compound	symmetry	method	theoretical band gap [eV]
PtSn₃S₄Se₄	P3m1	DFT (r2SCAN)	1.31